crystal	symmetry	theory	remark	result	experiment
Lu2NiO5	#63	r2SCAN+U	-	volume 12 Å³ per atom	-
Li2Y2Ge2Mo9O24	R3m	r2SCAN+rVV10	-	energy of formation -2.3 eV per atom	-
Th3SiPON	#160	r2SCAN	-	shear modulus 61 GPa; Young's modulus 157 GPa	-
HfGeF8	Cmmm	r2SCAN+rVV10	-	energy of formation -3.3 eV per atom	-
SrGe4	#11	r2SCAN+rVV10	-	density 5.03 g/cm³; energy above competing phases 98 meV/atom; cohesive energy 3.90 eV/atom	-
Fe5ZrO8	R3m	HSE06	-	net moment 0.9 μB per atom	-
Fe5Si3	P63/mcm	r2SCAN	-	density 6.61 g/cm³; energy above competing phases 6 meV/atom; cohesive energy 4.91 eV/atom; states at Fermi level 0.55 per eV per atom	density = 6.46 g/cm³ (Mn5Si3 type)
TeSe2	P-3m1	r2SCAN+rVV10	without spin-orbit coupling	calculated band gap 0.1 eV	-
Ca3Ru	#65	r2SCAN	the magnetic order is undecided	largest atomic moment 0.07 μB; magnetisation 0.01 T; size of the spin polarisation at Fermi level 19 %; lead of parallel spins over the best other order 0.0 meV per magnetic atom	-
BiPa2S6	#147	HSE06	-	calculated least direct gap 0.66 eV	-
ZrN	#194	r2SCAN	-	density 7.12 g/cm³; cohesive energy 7.05 eV/atom; states at Fermi level 0.198 per eV per atom	ZrN (Fm-3m): density = 7.35 g/cm³ (theoretical full density); ZrN (cubic, Fm-3m): cohesive energy = 7.51 eV per atom (atomization energy from thermochemical data at 298 K)
Ge3Sb4	#166	r2SCAN+rVV10	-	energy of formation 0.1 eV per atom	-